- Ag2GeTeO6 (P-31c): DFT (r2SCAN) pressure derivative of the band gap -1.9 meV/GPa, theoretical bandgap volume deformation potential α$_{V}$ 0.22 eV, theoretical slope of the minimum direct gap vs. ln(V/V$_{0}$) 0.22 eV, inverse volume compressibility 114 GPa
- RbCl (Pm-3m): r2SCAN+rVV10 pressure derivative of the band gap 226 meV/GPa, theoretical bandgap volume deformation potential α$_{V}$ -5.28 eV, theoretical slope of the minimum direct gap vs. ln(V/V$_{0}$) -5.11 eV, inverse volume compressibility 23.4 GPa [experimental value: bulk modulus = 17.9 GPa (8-coordinate, high-pressure phase); RbCl (NaCl structure, Fm-3m): pressure slope of the gap = 160 meV/GPa (from exciton energy shift)]
- ScBi$_{2}$YO$_{6}$ (R3, No. 146): DFT (r2SCAN) pressure derivative of the band gap -22.2 meV/GPa, theoretical bandgap volume deformation potential α$_{V}$ 1.38 eV, theoretical slope of the minimum direct gap vs. ln(V/V$_{0}$) 1.83 eV, inverse volume compressibility 62.1 GPa
- Sm$_{3}$RbF$_{10}$ (Fm$\bar{3}$m, No. 225): DFT (r2SCAN) (remark: 4f levels left out) pressure derivative of the band gap -11.7 meV/GPa, theoretical bandgap volume deformation potential α$_{V}$ 1.05 eV, theoretical slope of the minimum direct gap vs. ln(V/V$_{0}$) 1.05 eV, inverse volume compressibility 89.8 GPa
- HfLi$_{2}$N$_{2}$ (P$\bar{3}$m1, No. 164): DFT (r2SCAN) pressure derivative of the band gap -1.2 meV/GPa, theoretical bandgap volume deformation potential α$_{V}$ 0.17 eV, theoretical slope of the minimum direct gap vs. ln(V/V$_{0}$) 0.51 eV, inverse volume compressibility 140 GPa
- HfGeCl$_{6}$ (P$\bar{3}$1c, No. 163): r2SCAN+rVV10 pressure derivative of the band gap -135 meV/GPa, theoretical bandgap volume deformation potential α$_{V}$ 2.02 eV, theoretical slope of the minimum direct gap vs. ln(V/V$_{0}$) 1.43 eV, inverse volume compressibility 15.0 GPa
- Sr2MgRhO6 (I4/m): DFT (r2SCAN) pressure derivative of the band gap 0.9 meV/GPa, theoretical bandgap volume deformation potential α$_{V}$ -0.12 eV, theoretical slope of the minimum direct gap vs. ln(V/V$_{0}$) -0.12 eV, log-log slope of magnetic moment versus volume 0.21, inverse volume compressibility 139 GPa
- CuRbO (I4/mmm, No. 139): DFT (r2SCAN) pressure derivative of the band gap 46.3 meV/GPa, theoretical bandgap volume deformation potential α$_{V}$ -1.43 eV, theoretical slope of the minimum direct gap vs. ln(V/V$_{0}$) -1.50 eV, inverse volume compressibility 30.9 GPa
- Ca$_{4}$Sb$_{2}$S (I$\bar{4}$2d, No. 122): r2SCAN+rVV10 pressure derivative of the band gap -2.5 meV/GPa, theoretical bandgap volume deformation potential α$_{V}$ 0.10 eV, theoretical slope of the minimum direct gap vs. ln(V/V$_{0}$) 0.10 eV, inverse volume compressibility 41.1 GPa
- Bi2GeO5 (Cm): DFT (r2SCAN) pressure derivative of the band gap 47.3 meV/GPa, theoretical bandgap volume deformation potential α$_{V}$ -1.70 eV, theoretical slope of the minimum direct gap vs. ln(V/V$_{0}$) 0.56 eV, inverse volume compressibility 35.9 GPa
- β-zirconium tetrafluoride: DFT (r2SCAN) pressure derivative of the band gap 21.7 meV/GPa, theoretical bandgap volume deformation potential α$_{V}$ -2.96 eV, theoretical slope of the minimum direct gap vs. ln(V/V$_{0}$) -2.95 eV, inverse volume compressibility 137 GPa
- CaZrS$_{3}$ (calcium zirconium sulfide) (Pnma, No. 62): DFT (r2SCAN) pressure derivative of the band gap -25.0 meV/GPa, theoretical bandgap volume deformation potential α$_{V}$ 1.81 eV, theoretical slope of the minimum direct gap vs. ln(V/V$_{0}$) 2.29 eV, inverse volume compressibility 72.6 GPa
- MnCeK$_{2}$O$_{4}$ (P2/m, No. 10): r2SCAN+U pressure derivative of the band gap -18.9 meV/GPa, theoretical bandgap volume deformation potential α$_{V}$ 1.57 eV, theoretical slope of the minimum direct gap vs. ln(V/V$_{0}$) 1.55 eV, log-log slope of magnetic moment versus volume 0.03, inverse volume compressibility 83.0 GPa
- CsPrCdSe3 (Cmcm): r2SCAN+rVV10 (remark: 4f levels left out) pressure derivative of the band gap 25.9 meV/GPa, theoretical bandgap volume deformation potential α$_{V}$ -0.61 eV, theoretical slope of the minimum direct gap vs. ln(V/V$_{0}$) -0.61 eV, inverse volume compressibility 23.4 GPa
- Fe$_{3}$BO$_{3}$F$_{3}$ (P6$_{3}$/m, No. 176): r2SCAN+U pressure derivative of the band gap 13.8 meV/GPa, theoretical bandgap volume deformation potential α$_{V}$ -1.41 eV, theoretical slope of the minimum direct gap vs. ln(V/V$_{0}$) -1.34 eV, log-log slope of magnetic moment versus volume 0.03, inverse volume compressibility 102 GPa
- Al$_{2}$K$_{3}$As$_{3}$ (P2$_{1}$/m, No. 11): r2SCAN+rVV10 pressure derivative of the band gap 136 meV/GPa, theoretical bandgap volume deformation potential α$_{V}$ -3.08 eV, theoretical slope of the minimum direct gap vs. ln(V/V$_{0}$) -3.08 eV, inverse volume compressibility 22.7 GPa
- SrNiSi2O6 (C2/c): r2SCAN+U pressure derivative of the band gap 28.5 meV/GPa, theoretical bandgap volume deformation potential α$_{V}$ -3.63 eV, theoretical slope of the minimum direct gap vs. ln(V/V$_{0}$) -3.62 eV, log-log slope of magnetic moment versus volume -0.01, inverse volume compressibility 127 GPa
- high-temperature WLa$_{2}$O$_{6}$: DFT (r2SCAN) pressure derivative of the band gap 9.5 meV/GPa, theoretical bandgap volume deformation potential α$_{V}$ -1.22 eV, theoretical slope of the minimum direct gap vs. ln(V/V$_{0}$) -1.18 eV, inverse volume compressibility 128 GPa
- MoY$_{2}$Ba$_{3}$O$_{9}$ (C2/c, No. 15): DFT (r2SCAN) pressure derivative of the band gap -0.4 meV/GPa, theoretical bandgap volume deformation potential α$_{V}$ 0.05 eV, theoretical slope of the minimum direct gap vs. ln(V/V$_{0}$) -0.55 eV, inverse volume compressibility 126 GPa
- PbGa2Br8 (C2/m): r2SCAN+rVV10 pressure derivative of the band gap -275 meV/GPa, theoretical bandgap volume deformation potential α$_{V}$ 2.40 eV, theoretical slope of the minimum direct gap vs. ln(V/V$_{0}$) 1.95 eV, inverse volume compressibility 8.7 GPa
- ZnPrSbO (P4/nmm, No. 129): DFT (r2SCAN) (remark: 4f levels left out) pressure derivative of the band gap -3.7 meV/GPa, theoretical bandgap volume deformation potential α$_{V}$ 0.25 eV, theoretical slope of the minimum direct gap vs. ln(V/V$_{0}$) 0.25 eV, inverse volume compressibility 66.4 GPa
- TiGeF$_{6}$ (Fm$\bar{3}$m, No. 225): r2SCAN+U pressure derivative of the band gap -143 meV/GPa, theoretical bandgap volume deformation potential α$_{V}$ 9.51 eV, theoretical slope of the minimum direct gap vs. ln(V/V$_{0}$) 9.51 eV, inverse volume compressibility 66.3 GPa
- AuLaSrSe$_{3}$ (Cmcm, No. 63): r2SCAN+rVV10 pressure derivative of the band gap 18.7 meV/GPa, theoretical bandgap volume deformation potential α$_{V}$ -0.93 eV, theoretical slope of the minimum direct gap vs. ln(V/V$_{0}$) -0.93 eV, inverse volume compressibility 49.7 GPa
- Y$_{2}$SrF$_{8}$ (P4/mmm, No. 123): DFT (r2SCAN) pressure derivative of the band gap 73.4 meV/GPa, theoretical bandgap volume deformation potential α$_{V}$ -5.17 eV, theoretical slope of the minimum direct gap vs. ln(V/V$_{0}$) -5.17 eV, inverse volume compressibility 70.4 GPa